First-principles data

Crystal & Theory & Activation energy for O2 dissociation [eV] & Dissociative ΔE_ads of O2 [eV] & Work function Φ before O2 reaches the surface [eV] \\
\hline
O2 on Ru(0001), bare & r2SCAN (our DFT code, free layers: 2, k points: 12, layers: 4) & 0.00 & -5.80 & 5.05 \\
O2 on Rh(111) at -2% strain, with oxygen at 1/2 ML & r2SCAN (our DFT code, free layers: 2, k points: 12, layers: 4) & 0.57 & -1.28 & 6.37 \\
O2 on the oxygen-precovered (0001) surface of titanium (1/4 monolayer O) & the mean of r2SCAN and BEEF-vdW & 0.00 & -11.25 & 4.37 \\
O2 on O/Al(111) (3/8 ML O*, adjacent to the pair) & HSE06 (VASP, layers: 4) & 0.05 & -9.98 & 3.99 \\
O2 on the oxygen-precovered (110) surface of tantalum (1/2 monolayer O) & BEEF-vdW (VASP) & 0.00 & -8.17 & 5.10 \\
O2 on Nb(110), with oxygen at 1/2 ML & the mean of r2SCAN and BEEF-vdW & 0.00 & -8.25 & 5.01 \\
O2 on clean Co(0001) & r2SCAN (our DFT code, free layers: 2, k points: 12, layers: 4) & 0.00 & -5.20 & 5.03 \\
O2 on the oxygen-precovered (110) surface of vanadium (1/4 monolayer O) & BEEF-vdW (VASP) & 0.00 & -9.19 & 4.89 \\
O2 on Pt(111) capped with one atomic layer of Rh at 3/4 ML O coverage & BEEF-vdW (Quantum ESPRESSO, free layers: 2, k points: 12, layers: 4) & 0.60 & -2.61 & 6.77 \\
O2 on the oxygen-precovered (0001) surface of rhenium (1/4 monolayer O) & the mean of r2SCAN and BEEF-vdW & 0.00 & -6.50 & 5.23 \\
O2 on Pt_ML/Ir(111) (θ_O = 3/8 ML, O adjacent to the pair) & BEEF-vdW (VASP) & 0.79 & 0.74 & 6.45 \\
O2 on the oxygen-precovered (111) surface of iridium (1/4 monolayer O) & the mean of r2SCAN and BEEF-vdW & 0.00 & -2.33 & 5.84 \\
O2 on bare Pd_ML/Ru(0001) & the mean of r2SCAN and BEEF-vdW & 0.62 & -1.09 & 5.12 \\
O2 on the oxygen-precovered (0001) surface of osmium (1/4 monolayer O) & r2SCAN (VASP, free layers: 2, k points: 12, layers: 4) & 0.00 & -4.24 & 5.33 \\
O2/Pt(111) (strain ε = +2%, θ_O = 3/4 ML) & HSE06 (our DFT code) & 2.34 & 0.75 & 6.67 \\